First-principles data

At the HSE06 level, a (001)-oriented surface of SrNbO3 (Pnma) (11.3 Å slab) (remark: doubtful: it includes the strain energy of another functional's geometry) shows a surface energy per unit area of 1.31 J/m2. At the PET-OMat-S (machine-learned potential) level, a (100)-oriented surface of SrZnIn2Sn (I4mm) (7.1 Å slab) shows a surface energy per unit area of 0.45 J/m2. According to r2SCAN+D3(BJ), a (100)-oriented surface of Y2Cu2O5 (C2/m) (17.2 Å slab) has a surface energy per unit area of 1.01 J/m2. At the SOGGA level, a (110)-oriented surface of Zn2SeTe (I-42d) (6.2 Å slab) (remark: doubtful: it includes the strain energy of another functional's geometry) shows a surface energy per unit area of 0.40 J/m2. At the PET-OMat-S (machine-learned potential) level, a (010)-oriented surface of Al2AsSb (R-3m) (3.8 Å slab) shows a surface energy per unit area of 0.35 J/m2. At the r2SCAN+SOC level, the (010) surface of Ti6VRh5 (Cmmm) (19.3 Å film) (remark: doubtful: it includes the strain energy of another functional's geometry) shows a surface energy per unit area of 1.96 J/m2. According to HSE06, a (110)-oriented surface of V3Mo2Ru (P4/mmm) (4.3 Å slab) (remark: doubtful: it includes the strain energy of another functional's geometry) has a surface energy per unit area of 3.05 J/m2. According to BEEF-vdW, a (001)-oriented surface of PbO2 (Pnma) (11.3 Å slab) (remark: doubtful: it includes the strain energy of another functional's geometry) has a surface energy per unit area of 1.08 J/m2. According to r2SCAN+SOC, a (111)-oriented surface of Fr2TaCl6 (Fm-3m) (6.0 Å slab) has a surface energy per unit area of 0.09 J/m2. At the PBEsol level, a (11-20)-oriented surface of ScHfN2 (R-3m) (9.5 Å slab) shows a surface energy per unit area of 3.17 J/m2. At the r2SCAN level, a (10-10)-oriented surface of Y6MnAs2 (P-62m) (13.5 Å slab) shows a surface energy per unit area of 0.85 J/m2. At the HSE06 level, a (100)-oriented surface of PdAgF4 (C2/m) (3.6 Å slab) (remark: doubtful: it includes the strain energy of another functional's geometry) shows a surface energy per unit area of 0.07 J/m2. According to PBEsol, the (100) surface of Sn3Si6C (Imm2) (7.8 Å film) has a surface energy per unit area of 0.76 J/m2. At the r2SCAN level, a (001)-oriented surface of TiTaMo2 (Cmcm) (9.0 Å slab) shows a surface energy per unit area of 2.48 J/m2. At the r2SCAN level, a (110)-oriented surface of ZrTiPd (I4mm) (11.2 Å slab) shows a surface energy per unit area of 1.86 J/m2. According to SevenNet-0 (machine-learned potential), a (010)-oriented surface of La3Ga3Ge (Imm2) (8.8 Å slab) has a surface energy per unit area of 0.82 J/m2. At the PBEsol level, a (11-20)-oriented surface of V4InGaC2 (P-6m2) (7.4 Å slab) shows a surface energy per unit area of 2.74 J/m2. At the HSEsol level, the (110) surface of V3Mo (Cmcm) (4.9 Å film) (remark: doubtful: it includes the strain energy of another functional's geometry) shows a surface energy per unit area of 3.09 J/m2. According to MACE-MPA-0 (machine-learned potential), the (010) surface of LiLa2SbO6 (P21/c) (11.5 Å film) has a surface energy per unit area of 1.05 J/m2. At the PBEsol level, a (100)-oriented surface of YAu2Ga2 (P4/nmm) (8.5 Å slab) (remark: doubtful: the cells may differ in a second way, such as a distortion that only some of them made, so their differences needn't come from the stated change) shows a surface energy per unit area of 1.15 J/m2. At the LDA level, a (010)-oriented surface of Zr6C5O (C2/m) (9.9 Å slab) (remark: doubtful: it includes the strain energy of another functional's geometry) shows a surface energy per unit area of 4.11 J/m2. According to PBEsol, a (11-20)-oriented surface of KBiSSe (R3m) (10.4 Å slab) has a surface energy per unit area of 0.47 J/m2. At the HSE06 level, a (110)-oriented surface of TaRu3Al2 (P4/mmm) (8.7 Å slab) (remark: doubtful: it includes the strain energy of another functional's geometry) shows a surface energy per unit area of 2.77 J/m2. According to PBEsol, the (110) surface of NbMo2 (I4/mmm) (6.7 Å film) has a surface energy per unit area of 3.06 J/m2. At the r2SCAN level, a (100)-oriented surface of K2MgGeS4 (C2) (7.1 Å slab) shows a surface energy per unit area of 0.18 J/m2. According to HSE06, a (11-20)-oriented surface of kotulskite (PdTe) (12.5 Å slab) (remark: doubtful: it includes the strain energy of another functional's geometry) has a surface energy per unit area of 0.44 J/m2. At the MEAM (force field) level, the (110) surface of MnFe2Ni3 (C2/m) (9.3 Å film) shows a surface energy per unit area of 2.15 J/m2. According to SevenNet-l3i5 (machine-learned potential), a (11-20)-oriented surface of AgSnBi (R-3m) (4.5 Å slab) has a surface energy per unit area of 0.28 J/m2. At the AM05 level, a (010)-oriented surface of InAl2As3 (Cc) (12.3 Å slab) (remark: doubtful: it includes the strain energy of another functional's geometry) shows a surface energy per unit area of 0.64 J/m2. At the r2SCAN+rVV10 level, a (110)-oriented surface of TaRuCoZn (F-43m) (8.5 Å slab) shows a surface energy per unit area of 2.98 J/m2. According to r2SCAN, a (100)-oriented surface of Mo8Cr (I4/mmm) (9.3 Å slab) has a surface energy per unit area of 3.31 J/m2. According to PBEsol, a (100)-oriented surface of Ir3Cu4Al3 (P2/m) (22.5 Å slab) has a surface energy per unit area of 2.05 J/m2.